Q: What does r²SCAN+D3(BJ) give for ruthenium tetroxide (RuO4) (No. 15) (-1.6% [001] uniaxial strain)?
A: The strain-induced change in total energy is 0.485 meV atom⁻¹ and the tension-positive uniaxial stress is -0.446 GPa.

Task: estimate the CHGNet 0.3.0 (machine-learned potential) result for wurtzite lithium fluoride (biaxial ε∥ = -2%, (11-20) plane).
Answer: strain-induced change in total energy 1.101 meV atom⁻¹ and average in-plane stress (σxx + σyy)/2 (tensile > 0) -0.842 GPa

Q: What does DFT (PBE) give for GeSi11 (No. 115) (biaxial ε∥ = +3.6%, (001) plane)?
A: The strain-induced change in total energy is 25.52 meV atom⁻¹ and the average in-plane stress (σxx + σyy)/2 (tensile > 0) is 5.241 GPa.

Task: estimate the DFT (PBE) result for AlGa3N4 (No. 8) (-3% equibiaxial strain in (010), other strain components zero).
Answer: strain-induced change in total energy 29.90 meV atom⁻¹ and average in-plane stress (σxx + σyy)/2 (tensile > 0) -14.55 GPa

Q: What does MACE-MPA-0+D3(BJ) (machine-learned potential) give for 1T-HfSe2 (P-3m1) (+3% biaxial strain in the (0001) plane)?
A: The strain-induced change in total energy is 15.99 meV atom⁻¹ and the average in-plane stress (σxx + σyy)/2 (tensile > 0) is 3.394 GPa.

Task: estimate the PET-MAD-S 1.6 (machine-learned potential) result for Cd2GeO6Sn (No. 146) (biaxial ε∥ = +1%, (0001) plane).
Answer: strain-induced change in total energy 1.881 meV atom⁻¹ and average in-plane stress (σxx + σyy)/2 (tensile > 0) 3.792 GPa

Task: estimate the MACE-MPA-0 (machine-learned potential) result for B2MgO6Sr2 (No. 12) (biaxial ε∥ = -1.5%, (010) plane).
Answer: strain-induced change in total energy 3.540 meV atom⁻¹ and average in-plane stress (σxx + σyy)/2 (tensile > 0) -3.344 GPa

Q: What does PET-MAD-S 1.6 (machine-learned potential) give for Al2O3 (R3m) (+1.5% uniaxial strain along [11-20])?
A: The strain-induced change in total energy is 1.456 meV atom⁻¹ and the tension-positive uniaxial stress is 3.506 GPa.

Task: estimate the DFT (PBEsol) result for ZnSnAl4O8 (C2/m) (+0.75% biaxial strain in the (001) plane).
Answer: strain-induced change in total energy 0.922 meV atom⁻¹ and average in-plane stress (σxx + σyy)/2 (tensile > 0) 2.087 GPa

Q: What does DFT (PBE) give for MgO2Zn (No. 166) (+3% [0001] uniaxial strain)?
A: The strain-induced change in total energy is 7.049 meV atom⁻¹ and the tension-positive uniaxial stress is 7.940 GPa.

Task: estimate the PET-OMAD-S+D3(BJ) (machine-learned potential) result for 6H-silicon carbide (biaxial ε∥ = +3%, (0001) plane).
Answer: strain-induced change in total energy 31.45 meV atom⁻¹ and average in-plane stress (σxx + σyy)/2 (tensile > 0) 15.60 GPa

Task: estimate the PET-MAD-S 1.6 (machine-learned potential) result for NbO12Ti5 (No. 12) (-2.4% equibiaxial strain in (001), other strain components zero).
Answer: strain-induced change in total energy 20.20 meV atom⁻¹ and average in-plane stress (σxx + σyy)/2 (tensile > 0) -13.46 GPa

Task: estimate the DFT (PBEsol) result for GeSi2Sn (No. 160) (+1.6% [1-100] uniaxial strain).
Answer: strain-induced change in total energy 1.976 meV atom⁻¹ and tension-positive uniaxial stress 1.739 GPa

Q: What does PET-OMat-S (machine-learned potential) give for FeMnNaO4 (No. 74) (+1.5% [001] uniaxial strain)?
A: The strain-induced change in total energy is 0.660 meV atom⁻¹ and the tension-positive uniaxial stress is 1.256 GPa.

Task: estimate the PET-MAD-S 1.6 (machine-learned potential) result for Te8WZr (No. 89) (+2% equibiaxial strain in (110), other strain components zero).
Answer: strain-induced change in total energy 5.578 meV atom⁻¹ and average in-plane stress (σxx + σyy)/2 (tensile > 0) 1.349 GPa

Q: What does DFT (PBE) give for In2Al2AsPSb2 (Pmm2) (-4.5% uniaxial strain along [100], other dimensions held)?
A: The strain-induced change in total energy is 18.01 meV atom⁻¹ and the tension-positive uniaxial stress is -4.463 GPa.

Q: What does r2SCAN meta-GGA give for rutile TiO2 (P42/mnm) (+0.75% biaxial strain in the (001) plane)?
A: The strain-induced change in total energy is 1.150 meV atom⁻¹ and the average in-plane stress (σxx + σyy)/2 (tensile > 0) is 2.819 GPa.

Q: What does GFN1-xTB (tight binding) give for a two-dimensional structure of titanium diselenide (TiSe2) (under an in-plane biaxial strain of +1%)?
A: The strain-induced change in total energy is 0.768 meV atom⁻¹ and the mean in-plane stress (σxx + σyy)/2 (negative in compression) is 0.392 N/m.

Q: What does DFT-LDA give for a two-dimensional structure of molybdenum ditelluride (MoTe2) (under an in-plane biaxial strain of +0.5%)?
A: The strain-induced change in total energy is 0.592 meV atom⁻¹ and the mean in-plane stress (σxx + σyy)/2 (negative in compression) is 0.566 N/m.

Q: What does r2SCAN meta-GGA give for Pb3Sn2S5 (C2/m) (+3.38% shear strain between [100] and [010])?
A: The strain-induced change in total energy is -3.317 meV atom⁻¹ and the shearing stress is 0.517 GPa.

Q: What does r²SCAN+D3(BJ) give for Al2GaP3 (Cc) (+3% biaxial strain in the (001) plane)?
A: The strain-induced change in total energy is 22.13 meV atom⁻¹ and the average in-plane stress (σxx + σyy)/2 (tensile > 0) is 5.644 GPa.

Task: estimate the GFN1-xTB (tight binding) result for In2PAs (P3m1) (+1% biaxial strain in the (0001) plane).
Answer: strain-induced change in total energy 1.688 meV atom⁻¹ and average in-plane stress (σxx + σyy)/2 (tensile > 0) 0.965 GPa

Task: estimate the PET-OMAD-S (machine-learned potential) result for C3Hf8N3 (No. 12) (biaxial ε∥ = +2%, (001) plane).
Answer: strain-induced change in total energy 13.46 meV atom⁻¹ and average in-plane stress (σxx + σyy)/2 (tensile > 0) 7.761 GPa

Q: What does DFT (PBEsol) give for S5Se3Sn4 (No. 8) (biaxial ε∥ = -2.4%, (001) plane)?
A: The strain-induced change in total energy is 9.209 meV atom⁻¹ and the average in-plane stress (σxx + σyy)/2 (tensile > 0) is -2.603 GPa.

Task: estimate the PET-OMat-S (machine-learned potential) result for Ag3AuI4In4N4 (No. 5) (+2.4% [010] uniaxial strain).
Answer: strain-induced change in total energy 1.711 meV atom⁻¹ and tension-positive uniaxial stress 0.914 GPa

Q: What does DFT (PBEsol) give for Hg3SSe2TeZn (No. 6) (biaxial ε∥ = +1%, (001) plane)?
A: The strain-induced change in total energy is 1.283 meV atom⁻¹ and the average in-plane stress (σxx + σyy)/2 (tensile > 0) is 0.776 GPa.

Q: What does PET-OMat-S (machine-learned potential) give for PrTiO3 (R-3c) (+1% biaxial strain in the (0001) plane)?
A: The strain-induced change in total energy is 2.329 meV atom⁻¹ and the average in-plane stress (σxx + σyy)/2 (tensile > 0) is 3.068 GPa.

Task: estimate the DFT-LDA result for SbScSeTe2 (No. 160) (biaxial ε∥ = -3%, (0001) plane).
Answer: strain-induced change in total energy 15.31 meV atom⁻¹ and average in-plane stress (σxx + σyy)/2 (tensile > 0) -3.071 GPa

Q: What does MACE-MPA-0+D3(BJ) (machine-learned potential) give for Cd3Mg3S5Te (No. 156) ([0001]–[1-100] shear strain: +6.75%)?
A: The strain-induced change in total energy is 2.074 meV atom⁻¹ and the shearing stress is 0.377 GPa.

Q: What does rev-vdW-DF2 give for GeBiSb3Te7 (P3m1) (-1.6% uniaxial strain along [1-100])?
A: The strain-induced change in total energy is 1.526 meV atom⁻¹ and the tension-positive uniaxial stress is -0.902 GPa.

Task: estimate the PET-OMat-S (machine-learned potential) result for Fe2MnNi9 (No. 65) (biaxial ε∥ = -0.5%, (001) plane).
Answer: strain-induced change in total energy 0.413 meV atom⁻¹ and average in-plane stress (σxx + σyy)/2 (tensile > 0) -1.204 GPa

Task: estimate the PET-OMAD-S (machine-learned potential) result for Fe2Si5 (P4/mmm) (+3% biaxial strain in the (001) plane).
Answer: strain-induced change in total energy 23.18 meV atom⁻¹ and average in-plane stress (σxx + σyy)/2 (tensile > 0) 8.975 GPa